Within r2SCAN+U, Sr7BiW16O48 [P1, triclinic] is found to have a K_0 of 97 GPa.
Ag6Au5 [C2/m, monoclinic] was studied in r2SCAN+rVV10, where its magnetization M equals 0.0 Bohr magnetons per atom.
a (113)-oriented ScMnPt6 surface [P4/mmm, tetragonal] was studied in r2SCAN, where its WF equals 4.8 eV.
The (130) surface of Mg4CdSe5 [Cmc21] was studied in r2SCAN+rVV10, where its surface energy per unit area equals 0.6 J/m².
Within r2SCAN, Sn2MoO6 [P4_2/mnm, tetragonal] is found to have a maximum local magnetic moment of 1.06 Bohr magnetons, a saturation magnetization of 0.00 T and an energy of the lowest non-ferromagnetic order relative to the ferromagnetic state of -15 meV per magnetic atom.
a (101)-oriented SrTi2Nb2O6 surface [P4/mmm, tetragonal] was studied in r2SCAN, where its WF equals 3.2 eV.
Within r2SCANh, AgZn2AlO4 [I-42m] is found to have a magnetization M of 0.0 Bohr magnetons per atom.
Li2BaP2 [I4/mmm, tetragonal] was studied in r2SCAN, where its K_0 equals 47 GPa.